DFT results

Si0.5Ge0.5(100)-(2×1), with one H on each dimer atom versus methylated amorphous SiO2 (a model of SiOCH), with 2.8 Si-CH3 and 1.4 OH per nm², initial uptake of bis(ethylcyclopentadienyl)ruthenium with no inhibitor, 10 Pa precursor partial pressure / transition-state theory on rev-vdW-DF2//r2SCAN+rVV10 (no better than guessing on published processes) (remark: this method missed its lab check on sticking probabilities; first steps on ideal surfaces, not a film's selectivity; one patch of a glass that a learned potential made; the limits are for a further step that takes 1 s or no time; the slab may have a lower form; this approach missed its lab check on selectivity; uptake on SiOCH may be too high) / lower bound on the uptake rate ratio of hydrogen-terminated SiGe to SiOCH at 150 °C (in orders of magnitude) -0.8 / log10 relative uptake rate on H-terminated SiGe vs. SiOCH at 150 °C (upper limit) 2.2